[r²SCAN on HSE06 geometries] 4H-carborundum, silicon-site tungsten (W(Si)), 4H polytype, charge 0, spin 1, on the quasi-cubic site of Si, about C3v symmetry, nucleus: Si with 4 C at 1.87 to 1.91 Å, 3.03 Å from the atom with the most spin, mean of 3 alike: integrated spin magnetization in the atom's Voronoi volume = 0.023 electrons
[PBEsol on HSE06 geometries] diamond cubic Si in Fd-3m, interstitial H, charge 0, spin 1/2, about D3d symmetry, nucleus: Si with 1 H at 1.62 Å and 3 Si at 2.32 Å, with the most spin, mean of 2 alike (remark: this charge is never the stable one; probably depends on the cell's size): integrated spin magnetization in the atom's Voronoi volume = 0.115 electrons